Calculated properties

| Compound | Symmetry | System | Theory | Remark | Result |
|---|---|---|---|---|---|
| single H substituting for one O in amorphous In–La oxide of composition In:La = 5:1 | - | EF − E_CBM = 0, vs. ½O₂ and ½H₂ | HSE06 | a learned potential made the glass; not checked against measurements; some of its traps are shallow in r2SCAN, and may ionise in a larger cell | standard deviation of the formation energy over sites, charge state -1 0.68 eV |
| θ-alumina | - | silicon substituting for aluminum, Al site with O coordination number 4 and average bond distance 1.77 Å, supercell moment 1 μB for charge 0, 0 μB for charge -1 | HISS + one-dimensional multiphonon theory with HSE06 coupling | one charge is never the lowest (negative U); a lower electronic state was found; such values missed their lab check badly, and real capture can be far faster | σn (direct multiphonon, 300 K, q = 0) 1.3e-15 cm² |
| single Ti adatom on graphene with its in-plane lattice constant expanded by 1.5% in both directions | - | - | rev-vdW-DF2 | the same calculation in r2SCAN+rVV10 missed its lab check on barriers; a closer site of lower spin may have been missed | Ed (hopping, easiest direction) 0.542 eV |
| HfSiO4 | I41/amd | Ti on Hf's site, net spin 1 μB at charge -1 and 2 μB at charge -2 | r2SCAN | such energies were too low in their lab check | vertical absorption energy for exciting an electron from the defect at charge -2 to the conduction band 1.44 eV; vertical emission energy for radiative hole capture at charge state -2 4.55 eV |
| baddeleyite (zirconia) | - | titanium substituting for zirconium neighboring nitrogen substituting for oxygen, charge +4, at a 3-fold site of O, C1 symmetry, local vibrational mode: the highest of 2, mainly a stretch of O-N | r2SCAN | its lab check passed, but had no case like this | harmonic vibrational wavenumber 1146 1/cm; harmonic vibrational frequency with the defect's ¹⁴N replaced by ¹⁵N 1123 1/cm; harmonic frequency ω with an O atom 1.34 Å away from the defect's N labeled as ¹⁸O instead of ¹⁶O 1127 1/cm |
| the aqueous cleavage of the Si-C bond of SiF3-CF3 (a cluster model of a low-k film, as made or after a plasma) by F⁻ | - | 3 further explicit waters, etchant at 1 mol/L, associative path | ωB97M-V/SMD//B3LYP-D4 | this method missed its lab check | electronic energy change from the separated reactants to the first intermediate (adduct) -153.7 kJ mol⁻¹; ΔEel(TS2, Si–O formation) vs. separated reactants -145.3 kJ mol⁻¹; electronic energy of the second intermediate (adduct) relative to the isolated reactants -182.8 kJ mol⁻¹; electronic energy of the third transition state (Si–C bond breaking with hydrogen transfer) with respect to the isolated reactants -53.5 kJ mol⁻¹; electronic energy of the post-reaction complex with respect to the separated reactants -257.7 kJ mol⁻¹ |
| amorphous ternary oxide containing indium and gallium in a mole ratio of 1 to 5 | - | Ga atom (bonded to 5 O; 3.70 Å from the defect) at an O vacancy holding one H (charge +1; as H on metal; the missing O was bonded to 3 Ga; nearest metals Ga at 1.9 Å, Ga at 2.1 Å, Ga at 2.4 Å, Ga at 3.4 Å and Ga at 3.6 Å) | HSE06 on r2SCAN geometries | such values missed their lab check; a learned potential made the glass; includes a lasting rearrangement of the glass | ⁷¹Ga quadrupolar coupling constant C_Q -12.9 MHz |
| PtAl | P213 | free-standing 1.22 nm thick (100) film, 10 atomic layers, both faces Al/Pt-terminated and cut 0.92 Å above the next Al/Pt layer, with 4.2 F atoms/nm² adsorbed in an ordered layer on the top face, 300 K, current along the more conductive in-plane <100> axis | RPBE on rescaled r2SCAN geometries | not checked against measurements | G_ball/W (ΔEF = -0.2 eV) 5.71 G₀/nm; G_ball/W (ΔEF = -0.1 eV) 4.12 G₀/nm; G_ball/W (ΔEF = +0.1 eV) 4.61 G₀/nm; G_ball/W (ΔEF = +0.2 eV) 4.62 G₀/nm |
| amorphous Ta₂O₅ surface bearing 4.7 OH groups per nm² | - | reaction O-H* + O-AlCl2* → (O)2AlCl* + HCl (later ligand exchange; following O-H* + AlCl3 → O-AlCl2* + HCl; the grafted Al is bonded to one O and two OH of the surface), 1.27 nm² supercell | ωB97M-V//r2SCAN+rVV10 | not checked against measurements; one patch of a glass that a learned potential made | ΔE_rxn (separated products) 1.43 eV; energy change of reaction up to the adsorbed products 1.14 eV; energy needed to release the adsorbed product into the gas phase 0.29 eV |
| amorphous In-Ga-Zn oxide (In:Ga:Zn = 1:3:2) | - | O atom (bonded to 1 In, 2 Ga and 1 Zn; 2.39 Å from the defect) at interstitial H (charge -1; as a hydroxyl; nearest metals Ga at 2.4 Å, Ga at 2.7 Å, Ga at 2.7 Å, In at 2.7 Å and In at 2.8 Å) | HSE06 on r2SCAN geometries | such values missed their lab check; a learned potential made the glass; metals trap two of the electrons, and in HSE06 such forms are almost never as stable as charge +1 | oxygen-17 quadrupolar coupling C_Q -1.96 MHz |
| protolytic elimination of HCl from Nb(NH₂)₃Cl₂ + NH₃ to form Nb(NH₂)₄Cl in the gas phase | - | - | ωB97X-D3(BJ) | - | Nb-N distance (new bond, first product) 1.98 Å; BO_Mayer(Nb–N) of the new bond in product 1 1.13; Hirshfeld charge q(Nb) in the first product 0.87 e; length of the new hydrogen–chlorine bond in the second reaction product 1.28 Å; second-product Mayer bond order for the newly created H–Cl bond 0.99 |
| thermal ALD of ruthenium on a Ru(0001) surface from Ru(hfac)2(CO)₂ (hfac = hexafluoroacetylacetonate) followed by N₂H₄ | - | doses: 10 Pa for 2 s then 100 Pa for 10 s, with 5 s purges, hfac: hexafluoroacetylacetonate | a mean-field microkinetic model on r2SCAN+rVV10//rev-vdW-DF2 (worse than guessing on published processes) | this model missed its lab check; the model has no sink for the precursor's carbon, so any that stays limits growth; no growth of Ru, with solid C favoured; that may be false, as this functional puts deposition too far uphill | net GPC (Ru, 100 °C) 0.00 atoms/nm²; net GPC (Ru, 200 °C) 0.00 atoms/nm² |
| MoN | Pnma | interstitial V | optB86b-vdW on r2SCAN geometries | not checked against measurements; the perfect host can distort, which makes this less sure | dissolution energy of V, referenced to bulk V 4.65 eV |
| atomic Cl adsorbed on Al-terminated NiAl(100) | - | - | rev-vdW-DF2 | this method missed its lab check on binding energies | G_ads (harmonic), 10 Pa, 200 °C -3.33 eV; G_ads (harmonic), 10 Pa, 300 °C -3.13 eV; G_ads (harmonic), 10 Pa, 400 °C -2.92 eV |
| amorphous ternary oxide containing indium and gallium in a mole ratio of 1 to 1 | - | Ga atom (bonded to 4 O; 3.30 Å from the defect) at interstitial H (charge -1; as a hydroxyl; nearest metals In at 2.4 Å, Ga at 2.6 Å, In at 2.8 Å, Ga at 3.1 Å and Ga at 3.3 Å) | r2SCAN | such values missed their lab check; a learned potential made the glass; metals trap two of the electrons, and in HSE06 such forms are almost never as stable as charge +1 | ⁷¹Ga quadrupolar coupling constant C_Q 21.3 MHz; EFG asymmetry parameter η 0.46 |
| F transfer to the surface (MoF₅* → MoF₄* + F*) on the Si-terminated Mo₃Si(110) slab with a preadsorbed H layer of 14.8 atoms nm⁻² | - | supercell area of 1.35 nm² | RPBE//rev-vdW-DF2 | the layer rearranges into a higher form than its reference, and a lower one may exist; it may split as it lands; further bonds break past the saddle | ETS − EIS, with the adsorbed reactant as initial state 0.31 eV |